Calculated properties

| Formula | Symmetry | System | Functional | Remark | Result |
|---|---|---|---|---|---|
| ordered GaP0.4As0.2Sb0.4 | I-4m2 | -3% biaxial strain in the (001) plane | r²SCAN | - | hole mass (harmonic mean over directions) 0.139 m_e; energy relative to the unstrained cell 17.23 meV/atom; mean in-plane stress, positive in tension -3.933 GPa |
| SrPb5Se6 | C2/m | - | PBEsol | doubtful | hole mass (harmonic mean over directions) 0.323 m_e |
| Ca3GeO5 | P-43m | -0.5% biaxial strain in the (001) plane | vdW-DF2 | doubtful | hole mass (harmonic mean over directions) 2.181 m_e |
| C4H12Br4FeAs | F-43m | at 1 GPa | HSEsol | - | hole mass (harmonic mean over directions) 0.972 m_e; largest spin moment on one atom 3.975 μB |
| SnCdTe2 | R3m | - | PBEsol | - | hole mass (harmonic mean over directions) 0.358 m_e |
| Cu3TaS3Te | R3m | - | SCAN+rVV10 | - | hole mass (harmonic mean over directions) 0.638 m_e |
| Al2Ge2O7 | C2/m | at 9 GPa | PBEsol | doubtful | hole mass (harmonic mean over directions) 1.766 m_e |
| LiLa2NbO6 | P21/c | +1% uniaxial strain along [001], other dimensions held | r²SCAN | doubtful | hole mass (harmonic mean over directions) 2.615 m_e |
| BiMoN3 | Ama2 | - | PBEsol | - | hole mass (harmonic mean over directions) 0.440 m_e |
| PbMgS2 | P3m1 | at 2 GPa | optB86b-vdW | - | hole mass (harmonic mean over directions) 0.613 m_e |
| NaScAg2Cl6 | R3 | at 3 GPa | HSE06 | doubtful: two programs disagree under PBEsol | hole mass (harmonic mean over directions) 3.752 m_e |
| C20H16 | P-1 | - | TPSS | doubtful | hole mass (harmonic mean over directions) 3.408 m_e |
| ordered BeZnS0.5Te1.5 | Pmm2 | at 1.5 GPa | PBEsol | - | hole mass (harmonic mean over directions) 0.283 m_e; median energy of the optical transitions 5.043 eV |
| delafossite AgAlO2 | R-3m | -1.5% uniaxial strain along [11-20] | PBEsol | doubtful | hole mass (harmonic mean over directions) 1.055 m_e |
| C13H10N4S5 | C2 | - | r2SCAN+D3(BJ) | - | hole mass (harmonic mean over directions) 3.693 m_e |
| CsAg2AuS2 | C2/c | - | PBEsol | - | hole mass (harmonic mean over directions) 0.495 m_e |
| GaAlN2 | Cm | - | r²SCAN | - | hole mass (harmonic mean over directions) 0.649 m_e |
| alpha-Ga2O3 | - | +2.4% biaxial strain in the (10-10) plane | PBEsol | - | hole mass (harmonic mean over directions) 1.226 m_e; energy relative to the unstrained cell 11.84 meV/atom; mean in-plane stress, positive in tension 8.216 GPa |
| C22H12N2O2S | P-1 | at 1 GPa | HSE06+D3(BJ) | doubtful | hole mass (harmonic mean over directions) 5.334 m_e |
| Cu2ZnTiS2Se2 | Fmm2 | - | LDA | - | hole mass (harmonic mean over directions) 0.785 m_e |
| ZrO2 | Pnma | at 3 GPa | PBEsol | doubtful | hole mass (harmonic mean over directions) 1.061 m_e |
| BeZnSn2As4 | I-4 | - | r²SCAN | - | hole mass (harmonic mean over directions) 0.127 m_e |
| ScAl5B2N8 | P3m1 | - | PBEsol | - | hole mass (harmonic mean over directions) 1.036 m_e |
| wurtzite AlP | P63mc | - | GLLB-SC | - | hole mass (harmonic mean over directions) 0.513 m_e |